DFT results

(110) Co$_{2}$MnTa surface (Fm$\bar{3}$m), thickness t = 8.3 Å
functional: HSE06
computed band gap: 0.00 eV

disodium oxide (P4$_{2}$/mnm)
functional: GW (G0W0@r2SCAN)
computed band gap: 2.50 eV

NbTa$_{6}$, (100) slab, ~10 Å thick ({210} of the parent cubic lattice), outermost Ta replaced by Hf
functional: HSE06
computed band gap: 0.00 eV

(010) orthorhombic bismuth orthovanadate surface, thickness t = 5.9 Å
functional: LDA
computed band gap: 2.67 eV

Ba2Pb2Hf3ZrO12 (P-4m2)
functional: DSH
computed band gap: 5.16 eV

(11$\bar{2}$0) Co$_{3}$Mn$_{3}$Si$_{2}$ surface (R3m), thickness t = 3.9 Å
functional: HSE06
computed band gap: 0.00 eV

rocksalt indium monoselenide
functional: PBEsol
computed band gap: 0.00 eV
expt.: InSe (phase not stated): band gap = 1.2 eV

(110) HgCu$_{2}$GeSe$_{2}$Te$_{2}$ surface (Fmm2), thickness t = 6.0 Å
functional: HSE06
computed band gap: 1.23 eV

DyLiRbCsBr$_{6}$ (Pmmm)
functional: r2SCANh
computed band gap: 2.50 eV

(11$\bar{2}$0) In$_{5}$N$_{4}$P surface (R3m), thickness t = 3.6 Å
functional: HSE12
computed band gap: 2.43 eV

(100) Cu$_{7}$Ag surface (I4/mmm), thickness t = 3.7 Å
functional: HSE06
computed band gap: 0.00 eV

(010) Zn$_{5}$VHf$_{6}$ surface (Cmmm), thickness t = 13.9 Å
functional: PBEsol+DMFT
computed band gap: 0.00 eV

Zn$_{2}$MnN$_{3}$ (Cmc2$_{1}$)
functional: HSE03
remark: not the ground state
computed band gap: 0.52 eV

TiAu8 (I4/mmm)
functional: HISS
computed band gap: 0.00 eV

(101) Cu$_{4}$Ta$_{5}$Ge$_{4}$ surface (I4/m), thickness t = 3.4 Å
functional: HSE12s
computed band gap: 0.00 eV

Pd4Au4Bi, (100) film, about 9 Å thick (on the ordered crystal's own axes), with Cd for the outermost Au
functional: LDA
computed band gap: 0.00 eV